Computed values

Task: estimate the DFT-HSE06 result for AlCoRhNi (space group Pmmm).
Answer: average DOS within approximately ±0.4 eV of the Fermi level 0.299 states/eV per atom, spin polarization around the Fermi energy -36.77 % and largest single-site spin moment (m_max) 2.123 Bohr magnetons

Task: estimate the DFT-r2SCAN result for C2V3Mo (space group P-3m1).
Answer: average DOS within approximately ±0.4 eV of the Fermi level 0.518 states/eV per atom, largest normal-mode wavenumber at the simulation cell's Brillouin-zone center 764.5 1/cm and formation energy referenced to the P-3m1 phases of CV2 and CMo2 -17.02 meV/atom

Q: What does DFT (LDA) give for NiPtAu2 (space group P2/m)?
A: The average DOS within approximately ±0.4 eV of the Fermi level is 1.220 states/eV per atom, the spin polarization around the Fermi energy is -27.36 % and the largest single-site spin moment (m_max) is 0.367 Bohr magnetons.

Task: estimate the rSCAN result for SrNiRuSiGe (space group C222_1).
Answer: average DOS within approximately ±0.4 eV of the Fermi level 0.399 states/eV per atom

Q: What does DFT-r2SCAN give for Ti4SiC3 (space group Pm-3m)?
A: The average DOS within approximately ±0.4 eV of the Fermi level is 0.174 states/eV per atom, the largest normal-mode wavenumber at the simulation cell's Brillouin-zone center is 635.7 1/cm and the formation energy referenced to the Fm-3m phases of TiC and TiSi is 374.6 meV/atom.

Q: What does DFT-r2SCAN give for Sr2LaAl9 (space group R-3m)?
A: The average DOS within approximately ±0.4 eV of the Fermi level is 0.436 states/eV per atom.

Q: What does DFT (LDA) give for AuZn (space group Pmma)?
A: The average DOS within approximately ±0.4 eV of the Fermi level is 0.233 states/eV per atom.

Task: estimate the DFT (LDA) result for ZrTa2Rh9 (space group P-3m1) (uniaxial strain ∥ [11-20]: -1%).
Answer: average DOS within approximately ±0.4 eV of the Fermi level 0.709 states/eV per atom